Simulation summary

With r2SCAN meta-GGA, we obtain for A15 Zr3Au [#223] a lattice parameter a of 5.508 angstrom. In experiments on it, a = 5.482 Å (A15).